Q: What does HISS give for Ti₃SiO (Cmcm)?
A: The calculated bandgap is 0.00 eV.

Q: What does DFT (PBEsol) give for Ge₅Te₇ (C2/m) (using the Ge₅Se₇ cell parameters)?
A: The calculated bandgap is 0.00 eV.

Q: What does HISS give for graphite (C) (P6₃/mmc)?
A: The calculated bandgap is 0.00 eV.
As measured, it has a band gap of 0.0 eV (graphite, 0 K).

Q: What does DFT (PBEsol) give for Ta₃ZrC₄ (C2/m) (+1.6% strain along [100], no Poisson relaxation)?
A: The calculated bandgap is 0.00 eV.

Task: estimate the HSE06 hybrid DFT result for Ni₃Pt₄Cr (I4/mmm) (uniaxial [001] strain of -3.6%).
Answer: calculated bandgap 0.00 eV

Q: What does evGW0@r2SCAN give for CsLiTeBr4Cl2 (C2) (at 2 GPa)?
A: The calculated bandgap is 4.41 eV.

Q: What does DFT (PBEsol) give for Co₂ZrLaGe₂ (P3̄m1)?
A: The calculated bandgap is 0.00 eV.

Q: What does B3PW91 give for VCuF₆ (R3̄)?
A: The calculated bandgap is 1.33 eV.

Task: estimate the WC result for AgCu2O4 (Imma).
Answer: calculated bandgap 0.00 eV

Q: What does DFT-LDA give for Ru₃As (Pm3̄n)?
A: The calculated bandgap is 0.00 eV.

Task: estimate the r2SCAN meta-GGA result for Pt3CuNiAl3 (I4mm) (-1% biaxial strain in the (100) plane).
Answer: calculated bandgap 0.00 eV

Q: What does WC give for Cd₅FeZr₆ (Immm) (pressure: 6 GPa)?
A: The calculated bandgap is 0.00 eV.

Q: What does r2SCAN meta-GGA give for Zn₃Cd₂SeSTe₃ (Cm)?
A: The calculated bandgap is 0.62 eV.

Q: What does rVV10 give for C14H12F12I2N2 (P-1) (at 6 GPa)?
A: The calculated bandgap is 3.45 eV.

Task: estimate the HSEsol result for HfSc₂ZnO₆ (P6̄m2).
Answer: calculated bandgap 1.05 eV

Q: What does DSH give for NbAlPb₂O₆ (Fm3̄m)?
A: The calculated bandgap is 4.52 eV.

Q: What does PBEsol+DMFT give for Cu₄Fe₃ (R3)?
A: The calculated bandgap is 0.00 eV.

Task: estimate the HSE06 hybrid DFT result for Al₄GaP₂As₃ (R3m) (+5.4% shear, axes [112̄0] and [0001]).
Answer: calculated bandgap 1.75 eV

Q: What does GW (G0W0 from r2SCAN) give for Sc2O3 (Pbca) (+3.6% biaxial strain in the (100) plane)?
A: The calculated bandgap is 6.11 eV.
When unstrained Sc2O3 (Ia-3) is measured, the band gap is 5.7 eV.

Task: estimate the DFT (PBEsol) result for Zn₃CdSe₃Te (Imm2).
Answer: calculated bandgap 0.48 eV

Q: What does HSE06 hybrid DFT give for L12 AgPt₃ (+2.25% strain along [111], no Poisson relaxation)?
A: The calculated bandgap is 0.00 eV.

Q: What does HSE06 hybrid DFT give for HfMoSi3C5 (P3m1)?
A: The calculated bandgap is 0.00 eV.

Q: What does r2SCAN meta-GGA give for PuRu2Si2 (Fmmm) (+3.6% biaxial strain in the (001) plane, other dimensions held) (remark: not the ground state)?
A: The calculated bandgap is 0.00 eV.

Task: estimate the HSE06+D3(BJ) result for CH₃N₃O₂Se (P1̄).
Answer: calculated bandgap 4.94 eV